Simulation summary

formula	case	theory	remark	equilibrium trap charge state with EF at Ev of a-Si₃N₄ [e]	equilibrium defect charge in the n-type limit, EF = EC of amorphous Si₃N₄ [e]
regular Si atom (as a self-trapping site) near the interface of SiO2 on Si3N4	0.8 Å into the amorphous SiO2 from interface 2, at a site bonded to 1 N + 3 O	TASK	one site in one model; shallow levels aren't counted	0.00	-1